anti-ReO3-type Na$_{3}$N
functional: r²SCAN
crystallographic density D$_{x}$: 1.32 g/cc
energy relative to competing phases: 248 meV/atom
cohesive energy: 1.81 eV per atom
N(E$_{F}$): 0.11 per eV per atom

rhombohedral PbHfO$_{3}$ [R$\bar{3}$c, #167]
functional: r2SCAN+rVV10
crystallographic density D$_{x}$: 10.44 g/cc
cohesive energy: 6.47 eV per atom

CaBi [P4/mmm]
functional: r²SCAN
volume per atom: 31 A^3/atom

C15 HfZn2 [Fd-3m]
functional: r²SCAN
width of the hyperbolic energy window: 0.00 eV
C*: 12
CIE L*: 79
CIELAB a*: 0.00
CIELAB b*: 12
lowest plasma energy ħω_p over all polarisations: 4.32 eV

Y2NI2 [P-3m1]
functional: r2SCAN+rVV10
enthalpy of formation: -1.6 eV per atom

cubic PdGaAl [F$\bar{4}$3m, #216]
functional: r²SCAN
integrated solar absorptance A$_{sol}$ of an optically flat surface: 19 %
negative of the ratio of the real to the imaginary part of the permittivity at 532 nm: 1.88
reflectivity at 532 nm: 73 %
light transmittance τ$_{v}$ of a layer of thickness 10 nm under daylight illumination: 57 %

LiCoS2 [P-3m1]
functional: r²SCAN
enthalpy of formation: -0.9 eV per atom

tetragonal NaAgCdAs$_{2}$ [I$\bar{4}$m2, #119]
functional: r²SCAN
enthalpy of formation: -0.2 eV per atom